When Co6Zn3Si2Ge (Cmmm) (-2% biaxial strain in the (001) plane) is calculated with PBEsol, the min. optical phonon freq. at Γ (imag. as negative) is 144.5 1/cm.

We ran PET-MAD-S 1.6 (machine-learned potential) on Ca3Zn5O8 (P3m1) and found that its min. optical phonon freq. at Γ (imag. as negative) is 21.13 1/cm.